Relaxed structures from a DFT study of interstitial H at the perfect 60° dislocation in Si (Fd-3m)

They can include metastable forms and reference structures, such as a clean host or a free molecule. Learned potentials proposed many of the starting structures, and made any amorphous part.

The defect in the dipole's cell (HSi576, charge +1, net moment 0.9 μB), relaxed in r2SCAN:
577
Lattice="18.2425 -18.9558 -1.0481 21.6862 18.9558 0.6063 0 0 15.3992" pbc="T T T"
Si 23.844 -0.404 -0.162
Si 17.625 -2.76 -0.062
Si 25.981 0.466 -0.129
Si 19.825 -16.201 0.007
Si 22.11 -15.402 0.02
Si 15.474 -3.597 0.004
Si 22.102 -3.56 -0.03
Si 24.313 -2.745 -0.006
Si 15.47 -15.435 0.057
Si 15.634 -13.083 0.13
Si 22.276 -13.034 0.07
Si 17.841 -12.253 0.085
Si 24.549 -12.27 0.111
Si 17.891 -9.892 0.104
Si 24.594 -9.876 0.109
Si 20.102 -9.087 0.08
Si 13.5 -6.834 0.142
Si 20.048 -6.723 0.05
Si 26.839 -6.652 0.125
Si 15.642 -5.95 0.083
Si 22.26 -5.927 0.051
Si 11.3 -3.176 0.139
Si 13.542 -9.152 0.17
Si 26.85 -9.076 0.169
Si 29.09 -5.761 0.192
Si 29.078 -3.311 0.151
Si 11.343 -9.886 0.338
Si 10.894 -0.928 0.328
Si 31.508 -2.632 0.367
Si 9.13 -6.142 0.476
Si 38.802 -0.426 0.513
Si 32.117 -0.305 0.487
Si 34.438 0.407 0.51
Si 6.915 -6.787 0.599
Si 9.146 -3.857 0.587
Si 34.931 2.734 0.717
Si 4.995 -2.744 0.753
Si 30.822 3.834 0.895
Si 33.03 6.763 0.874
Si 5.439 -0.409 0.966
Si 7.712 0.313 1.036
Si 1.15 0.412 0.972
Si 30.816 6.119 1.003
Si 8.403 2.623 1.132
Si 28.601 9.863 1.13
Si 28.703 3.05 1.258
Si 10.843 3.293 1.341
Si 10.843 5.747 1.296
Si 26.462 6.775 1.292
Si 13.088 9.064 1.317
Si 26.411 9.103 1.282
Si 24.306 13.065 1.342
Si 17.677 5.914 1.432
Si 24.303 5.932 1.388
Si 13.095 6.638 1.36
Si 19.89 6.709 1.428
Si 19.838 9.073 1.398
Si 15.344 9.865 1.375
Si 22.05 9.876 1.37
Si 22.099 12.236 1.392
Si 15.39 12.261 1.375
Si 17.665 13.022 1.413
Si 24.463 15.417 1.417
Si 15.622 2.728 1.495
Si 22.312 2.743 1.536
Si 17.832 3.548 1.514
Si 24.464 3.582 1.473
Si 17.833 15.39 1.464
Si 20.12 16.187 1.474
Si 29.121 0.826 1.59
Si 13.974 -0.454 1.674
Si 20.533 -0.414 1.728
Si 16.113 0.39 1.663
Si 22.71 0.4 1.738
Si 27.184 -0.341 1.815
Si 18.754 -15.402 1.94
Si 18.752 -3.568 1.88
Si 14.375 -2.805 1.922
Si 20.938 -2.762 1.872
Si 16.516 -16.239 1.961
Si 18.929 -13.041 1.999
Si 21.168 -12.24 1.995
Si 21.219 -9.872 2.006
Si 16.799 -9.096 2.034
Si 23.457 -9.085 2.024
Si 16.738 -6.743 2.01
Si 23.416 -6.706 1.988
Si 18.923 -5.928 1.967
Si 25.65 -5.895 2.029
Si 12.363 -3.907 2.045
Si 25.532 -3.515 1.954
Si 27.777 -2.648 2.025
Si 14.584 -12.259 2.065
Si 14.616 -9.923 2.093
Si 27.975 -9.92 2.113
Si 30.229 -6.618 2.141
Si 12.436 -6.189 2.118
Si 32.519 -5.878 2.248
Si 10.239 -9.165 2.299
Si 32.638 -3.491 2.288
Si 34.985 -2.759 2.347
Si 10.231 -6.865 2.363
Si 35.48 -0.425 2.422
Si 37.758 0.38 2.444
Si 31.263 0.697 2.445
Si 5.867 -5.964 2.544
Si 8.128 -2.949 2.545
Si 5.942 -3.638 2.647
Si 33.98 3.622 2.674
Si 10.847 -0.895 2.773
Si 31.78 2.955 2.78
Si 34.067 5.949 2.775
Si 2.195 -0.397 2.896
Si 4.482 0.407 2.934
Si 8.569 -0.667 2.957
Si 4.957 2.744 2.993
Si 29.719 6.826 2.968
Si 29.699 9.128 3.03
Si 7.302 3.467 3.059
Si 7.422 5.859 3.093
Si 27.562 6.014 3.208
Si 9.711 6.601 3.198
Si 11.964 9.904 3.224
Si 25.319 9.916 3.201
Si 25.351 12.247 3.247
Si 12.149 2.628 3.321
Si 27.674 3.679 3.286
Si 14.286 5.88 3.306
Si 16.52 6.694 3.343
Si 23.196 6.726 3.31
Si 16.482 9.074 3.309
Si 23.14 9.08 3.287
Si 18.721 9.86 3.322
Si 18.774 12.229 3.334
Si 21.015 13.028 3.327
Si 25.572 2.78 3.405
Si 14.396 3.497 3.383
Si 21.179 3.556 3.441
Si 21.01 5.915 3.357
Si 21.194 15.39 3.388
Si 23.437 16.222 3.367
Si 12.689 0.309 3.501
Si 18.993 2.749 3.46
Si 17.219 -0.421 3.631
Si 19.384 0.401 3.625
Si 23.9 -0.401 3.695
Si 26.065 0.466 3.714
Si 15.485 -3.6 3.849
Si 22.103 -3.558 3.819
Si 17.634 -2.765 3.794
Si 24.318 -2.746 3.847
Si 19.823 -16.198 3.856
Si 15.479 -15.433 3.902
Si 22.105 -15.395 3.868
Si 22.274 -13.029 3.919
Si 17.846 -12.252 3.934
Si 20.103 -9.086 3.929
Si 20.049 -6.721 3.897
Si 15.642 -5.955 3.939
Si 22.262 -5.925 3.899
Si 11.221 -2.995 3.852
Si 15.637 -13.078 3.971
Si 24.547 -12.266 3.959
Si 17.891 -9.891 3.953
Si 24.594 -9.873 3.958
Si 13.547 -9.181 4.05
Si 26.851 -9.076 4.019
Si 13.513 -6.871 4.046
Si 26.841 -6.651 3.977
Si 29.094 -5.766 4.042
Si 29.086 -3.318 4.003
Si 11.341 -9.903 4.194
Si 31.523 -2.654 4.212
Si 9.139 -6.095 4.313
Si 32.16 -0.34 4.312
Si 6.924 -6.756 4.44
Si 9.138 -3.797 4.412
Si 38.803 -0.429 4.359
Si 34.464 0.4 4.359
Si 5.019 -2.745 4.618
Si 34.942 2.734 4.567
Si 33.02 6.745 4.732
Si 1.133 0.416 4.811
Si 30.807 3.793 4.769
Si 5.539 -0.421 4.856
Si 30.804 6.089 4.86
Si 7.882 0.293 4.973
Si 8.436 2.629 4.993
Si 28.602 9.892 4.974
Si 26.434 6.841 5.097
Si 26.4 9.155 5.107
Si 10.859 3.301 5.2
Si 10.849 5.751 5.151
Si 24.301 5.937 5.229
Si 13.1 6.639 5.212
Si 13.09 9.064 5.169
Si 19.837 9.073 5.247
Si 15.346 9.862 5.227
Si 22.05 9.877 5.219
Si 22.1 12.239 5.242
Si 15.394 12.255 5.228
Si 24.311 13.062 5.194
Si 15.609 2.728 5.341
Si 28.722 2.958 5.267
Si 24.459 3.582 5.316
Si 17.672 5.911 5.282
Si 19.887 6.708 5.277
Si 17.668 13.017 5.262
Si 17.837 15.384 5.313
Si 24.478 15.418 5.275
Si 20.12 16.184 5.321
Si 22.306 2.751 5.377
Si 17.825 3.543 5.362
Si 13.84 -0.499 5.495
Si 16.005 0.379 5.496
Si 20.541 -0.414 5.564
Si 22.705 0.407 5.561
Si 18.757 -3.57 5.734
Si 20.94 -2.761 5.722
Si 27.244 -0.327 5.693
Si 16.52 -16.234 5.813
Si 18.759 -15.403 5.793
Si 21.17 -12.24 5.847
Si 23.416 -6.705 5.839
Si 18.931 -5.929 5.818
Si 12.29 -3.736 5.807
Si 25.538 -3.51 5.804
Si 14.377 -2.807 5.76
Si 18.931 -13.041 5.851
Si 14.599 -12.274 5.919
Si 21.22 -9.872 5.856
Si 16.804 -9.095 5.885
Si 23.458 -9.085 5.875
Si 16.747 -6.74 5.86
Si 12.389 -6.061 5.934
Si 25.651 -5.892 5.881
Si 27.786 -2.643 5.874
Si 14.633 -9.948 5.952
Si 27.977 -9.915 5.964
Si 30.232 -6.614 5.995
Si 10.242 -9.142 6.139
Si 32.523 -5.878 6.101
Si 32.65 -3.491 6.143
Si 10.223 -6.84 6.202
Si 34.997 -2.761 6.197
Si 35.507 -0.429 6.272
Si 37.779 0.382 6.296
Si 31.386 0.655 6.263
Si 5.883 -5.954 6.4
Si 8.19 -2.947 6.419
Si 29.1 0.876 6.394
Si 5.986 -3.625 6.511
Si 34.009 3.627 6.53
Si 31.822 2.943 6.631
Si 34.079 5.952 6.627
Si 2.171 -0.396 6.725
Si 4.439 0.417 6.743
Si 4.953 2.749 6.834
Si 29.709 6.856 6.805
Si 8.771 -0.722 6.914
Si 7.301 3.482 6.899
Si 7.421 5.868 6.939
Si 29.702 9.154 6.869
Si 27.505 6.169 7.029
Si 9.71 6.607 7.048
Si 27.578 3.884 7.065
Si 23.143 9.084 7.136
Si 11.965 9.908 7.076
Si 25.324 9.919 7.057
Si 25.363 12.253 7.1
Si 12.153 2.597 7.181
Si 25.562 2.791 7.247
Si 14.394 3.488 7.238
Si 14.284 5.873 7.16
Si 21.012 5.917 7.205
Si 16.519 6.69 7.196
Si 23.198 6.729 7.156
Si 16.481 9.071 7.161
Si 18.72 9.858 7.173
Si 18.772 12.226 7.186
Si 21.012 13.026 7.177
Si 21.186 15.387 7.237
Si 23.424 16.22 7.21
Si 18.991 2.75 7.306
Si 21.177 3.557 7.287
Si 17.209 -0.417 7.444
Si 12.754 0.284 7.425
Si 23.824 -0.4 7.522
Si 19.382 0.401 7.452
Si 25.966 0.444 7.521
Si 17.623 -2.759 7.637
Si 19.83 -16.202 7.709
Si 22.113 -15.402 7.721
Si 20.05 -6.721 7.75
Si 15.473 -3.595 7.703
Si 22.104 -3.558 7.669
Si 24.313 -2.738 7.692
Si 15.49 -15.432 7.76
Si 15.643 -13.08 7.83
Si 22.278 -13.032 7.771
Si 24.551 -12.268 7.812
Si 17.848 -12.25 7.785
Si 17.894 -9.89 7.804
Si 24.597 -9.873 7.81
Si 20.104 -9.085 7.78
Si 13.501 -6.83 7.841
Si 26.845 -6.645 7.827
Si 15.642 -5.948 7.783
Si 22.261 -5.924 7.75
Si 11.3 -3.173 7.839
Si 13.544 -9.148 7.869
Si 26.853 -9.071 7.87
Si 29.098 -5.753 7.895
Si 29.098 -3.299 7.854
Si 11.344 -9.877 8.037
Si 10.894 -0.925 8.029
Si 31.545 -2.63 8.061
Si 9.13 -6.136 8.175
Si 38.814 -0.429 8.221
Si 32.251 -0.324 8.171
Si 34.524 0.396 8.221
Si 6.915 -6.777 8.297
Si 9.146 -3.852 8.287
Si 34.96 2.733 8.422
Si 4.994 -2.745 8.454
Si 30.805 3.854 8.578
Si 33.03 6.775 8.571
Si 5.435 -0.409 8.666
Si 7.71 0.313 8.736
Si 1.158 0.409 8.675
Si 30.814 6.138 8.69
Si 29.067 0.913 8.844
Si 8.402 2.622 8.832
Si 28.596 9.876 8.828
Si 28.646 3.166 8.964
Si 10.844 3.293 9.041
Si 10.843 5.747 8.997
Si 26.42 6.851 8.983
Si 13.089 9.064 9.02
Si 26.39 9.159 8.979
Si 24.307 13.062 9.043
Si 17.678 5.915 9.132
Si 24.291 5.938 9.082
Si 13.096 6.638 9.062
Si 19.891 6.71 9.127
Si 19.839 9.074 9.098
Si 15.346 9.863 9.079
Si 22.051 9.877 9.069
Si 22.099 12.237 9.092
Si 15.393 12.257 9.084
Si 17.669 13.018 9.116
Si 24.462 15.415 9.117
Si 15.623 2.729 9.195
Si 22.297 2.75 9.228
Si 17.833 3.549 9.213
Si 24.447 3.583 9.16
Si 17.839 15.386 9.17
Si 20.125 16.186 9.177
Si 13.975 -0.452 9.375
Si 20.519 -0.414 9.42
Si 16.114 0.392 9.365
Si 22.688 0.406 9.42
Si 27.194 -0.28 9.474
Si 18.761 -15.4 9.643
Si 18.751 -3.567 9.578
Si 25.545 -3.491 9.649
Si 14.376 -2.802 9.623
Si 20.936 -2.76 9.569
Si 16.525 -16.238 9.668
Si 18.933 -13.039 9.701
Si 21.171 -12.237 9.696
Si 21.223 -9.868 9.706
Si 16.799 -9.096 9.733
Si 23.46 -9.078 9.724
Si 16.738 -6.743 9.709
Si 23.422 -6.697 9.687
Si 18.922 -5.928 9.666
Si 25.656 -5.878 9.728
Si 12.364 -3.903 9.744
Si 27.787 -2.596 9.713
Si 14.583 -12.259 9.761
Si 14.616 -9.923 9.791
Si 27.977 -9.917 9.814
Si 30.229 -6.61 9.847
Si 12.438 -6.185 9.818
Si 10.24 -9.155 9.997
Si 32.519 -5.87 9.955
Si 32.639 -3.48 10
Si 31.198 0.71 9.985
Si 10.232 -6.857 10.062
Si 34.99 -2.759 10.051
Si 35.51 -0.43 10.146
Si 5.867 -5.964 10.248
Si 8.128 -2.949 10.246
Si 37.777 0.38 10.157
Si 5.942 -3.637 10.349
Si 31.766 2.947 10.442
Si 33.969 3.617 10.359
Si 10.847 -0.894 10.474
Si 34.064 5.947 10.466
Si 2.196 -0.4 10.603
Si 4.482 0.406 10.637
Si 8.569 -0.666 10.657
Si 4.957 2.744 10.695
Si 29.716 6.844 10.657
Si 29.7 9.142 10.725
Si 7.303 3.468 10.76
Si 7.423 5.859 10.793
Si 27.594 3.813 10.924
Si 27.527 6.115 10.884
Si 9.711 6.603 10.899
Si 11.964 9.909 10.926
Si 25.315 9.924 10.92
Si 12.151 2.628 11.021
Si 14.288 5.879 11.007
Si 16.523 6.693 11.046
Si 23.194 6.728 11.011
Si 16.484 9.073 11.013
Si 23.139 9.082 10.989
Si 18.724 9.859 11.025
Si 18.776 12.228 11.038
Si 25.349 12.253 10.957
Si 21.017 13.027 11.03
Si 25.547 2.799 11.099
Si 14.398 3.497 11.084
Si 21.177 3.557 11.142
Si 21.009 5.916 11.06
Si 21.194 15.388 11.093
Si 23.438 16.218 11.071
Si 12.69 0.309 11.202
Si 18.993 2.749 11.161
Si 17.223 -0.42 11.333
Si 19.389 0.402 11.328
Si 23.878 -0.391 11.363
Si 26.031 0.477 11.379
Si 15.487 -3.598 11.549
Si 22.104 -3.555 11.515
Si 17.635 -2.764 11.494
Si 24.317 -2.736 11.539
Si 19.824 -16.198 11.56
Si 15.469 -15.431 11.598
Si 22.106 -15.394 11.57
Si 22.275 -13.028 11.619
Si 17.843 -12.252 11.633
Si 20.103 -9.085 11.628
Si 20.049 -6.72 11.596
Si 15.644 -5.953 11.638
Si 22.262 -5.922 11.597
Si 11.221 -2.995 11.553
Si 15.634 -13.077 11.669
Si 24.548 -12.264 11.658
Si 17.891 -9.891 11.652
Si 24.595 -9.871 11.657
Si 13.55 -9.177 11.748
Si 26.851 -9.071 11.718
Si 13.515 -6.868 11.746
Si 26.841 -6.645 11.674
Si 29.089 -5.746 11.742
Si 29.079 -3.289 11.699
H 29.341 0.246 11.671
Si 11.344 -9.896 11.89
Si 31.509 -2.606 11.906
Si 9.139 -6.095 12.015
Si 32.087 -0.263 11.966
Si 34.422 0.411 12.039
Si 6.925 -6.759 12.142
Si 9.138 -3.797 12.112
Si 38.803 -0.429 12.074
Si 5.02 -2.746 12.32
Si 34.929 2.736 12.256
Si 30.814 3.821 12.429
Si 33.027 6.756 12.423
Si 1.133 0.416 12.519
Si 30.813 6.109 12.543
Si 5.541 -0.422 12.558
Si 7.883 0.292 12.674
Si 8.437 2.628 12.693
Si 28.604 9.888 12.678
Si 28.689 3.05 12.793
Si 26.439 6.836 12.827
Si 26.403 9.152 12.827
Si 10.86 3.301 12.9
Si 10.85 5.751 12.851
Si 24.3 5.942 12.934
Si 13.1 6.64 12.912
Si 13.09 9.065 12.869
Si 15.345 9.865 12.929
Si 22.052 9.875 12.923
Si 22.102 12.237 12.946
Si 15.391 12.26 12.932
Si 24.313 13.06 12.905
Si 15.611 2.727 13.043
Si 24.45 3.588 13.018
Si 17.675 5.909 12.984
Si 19.889 6.705 12.981
Si 19.839 9.071 12.951
Si 17.667 13.019 12.965
Si 17.833 15.385 13.02
Si 24.479 15.416 12.981
Si 20.117 16.185 13.025
Si 29.081 0.785 13.05
Si 22.303 2.75 13.081
Si 17.828 3.541 13.065
Si 13.842 -0.5 13.196
Si 16.009 0.378 13.198
Si 20.555 -0.412 13.267
Si 22.723 0.408 13.263
Si 18.759 -3.57 13.433
Si 20.943 -2.761 13.421
Si 27.121 -0.326 13.405
Si 16.506 -16.234 13.511
Si 18.75 -15.404 13.492
Si 21.167 -12.242 13.547
Si 23.413 -6.706 13.537
Si 18.931 -5.93 13.517
Si 12.29 -3.739 13.507
Si 25.531 -3.512 13.5
Si 14.377 -2.809 13.46
Si 18.927 -13.042 13.55
Si 14.59 -12.28 13.617
Si 21.217 -9.873 13.556
Si 16.801 -9.098 13.584
Si 23.456 -9.086 13.574
Si 16.746 -6.742 13.56
Si 12.387 -6.064 13.634
Si 25.647 -5.894 13.578
Si 27.767 -2.628 13.575
Si 14.629 -9.952 13.651
Si 27.976 -9.914 13.662
Si 30.228 -6.608 13.69
Si 10.241 -9.15 13.839
Si 32.515 -5.86 13.798
Si 32.629 -3.465 13.838
Si 10.222 -6.847 13.902
Si 34.98 -2.751 13.897
Si 35.454 -0.414 13.968
Si 37.746 0.384 13.997
Si 31.235 0.696 13.971
Si 5.885 -5.958 14.102
Si 8.19 -2.948 14.12
Si 5.987 -3.629 14.212
Si 33.977 3.615 14.217
Si 31.777 2.952 14.316
Si 34.067 5.943 14.321
Si 2.174 -0.395 14.428
Si 4.442 0.418 14.444
Si 4.955 2.749 14.535
Si 29.72 6.835 14.506
Si 8.772 -0.724 14.614
Si 7.302 3.482 14.599
Si 7.421 5.869 14.638
Si 29.702 9.137 14.571
Si 27.623 3.766 14.749
Si 27.54 6.075 14.726
Si 9.71 6.609 14.746
Si 23.146 9.082 14.84
Si 11.964 9.911 14.772
Si 25.332 9.905 14.776
Si 25.367 12.243 14.811
Si 12.153 2.596 14.88
Si 14.394 3.487 14.937
Si 14.284 5.872 14.859
Si 21.016 5.914 14.91
Si 16.518 6.689 14.895
Si 23.202 6.727 14.864
Si 16.481 9.07 14.86
Si 18.719 9.857 14.874
Si 18.772 12.226 14.886
Si 21.011 13.025 14.878
Si 21.186 15.386 14.938
Si 23.423 16.223 14.912
Si 18.996 2.747 15.011
Si 25.556 2.793 14.951
Si 21.183 3.553 14.996
Si 17.216 -0.418 15.146
Si 12.754 0.282 15.124
Si 19.393 0.399 15.156
